r2SCAN run on RaFr2P2O6 (R-3m) finished: mh (∥ ab) = 2.1 mₑ, mh* (∥ c) = 1.4 mₑ
r2SCAN run on SrAlSi (P-6m2) finished: average Bader charge of Sr = 1.33 e, average Bader charge of Al = 1.14 e, average Bader charge of Si = -2.47 e
r2SCAN run on AlPdSr (Pbcm) finished: ε2 at 0.5 eV excluding the intraband (Drude) term = 58, ε2 at 0.75 eV excluding the intraband (Drude) term = 38, ε2 at 1 eV excluding the intraband (Drude) term = 29, ε2 at 1.25 eV excluding the intraband (Drude) term = 23, ε2 at 1.5 eV excluding the intraband (Drude) term = 19, ε2 at 2 eV excluding the intraband (Drude) term = 17
r2SCAN run on Mg6LaGe2 (P4/mmm) finished: unscreened intraband plasma energy = 3.98 eV, minimum principal-axis bare plasma energy ħω_p,min = 3.82 eV, ħω of the lowest plasmon = 12.62 eV, negative of the ratio of the real to the imaginary part of the permittivity at 633 nm = 0.36, solar energy absorption of an opaque layer = 32 %, daylight transmission at 10 nm thickness = 17 %
r2SCAN run on NaMoO6P (P2_1/c) finished: 4d-projected electron count per Mo site in the occupied bands = 3.4, band center ε_4d − E_VBM of occupied Mo states = -4.14 eV, 3p-projected electron count per P site in the occupied bands = 1.0, band center ε_3p − E_VBM of occupied P states = -5.08 eV, 2p-projected electron count per O site in the occupied bands = 4.9, band center ε_2p − E_VBM of occupied O states = -2.59 eV
r2SCAN run on BiPd2Ti (P4/mmm) finished: average Bader charge of Ti = 1.54 e, average Bader charge of Pd = -0.83 e, average Bader charge of Bi = 0.13 e
r²SCAN+rVV10 run on Pu2TlCsCl8 (P2/m) finished: calculated Eg (direct) = 1.10 eV, calculated Eg (with SOC) = 0.88 eV
r2SCAN run on ScLiTeS4 (Imma) finished: dNN(Li–S) = 2.43 angstrom, dNN(Sc–S) = 2.58 angstrom, dNN(Te–S) = 2.64 angstrom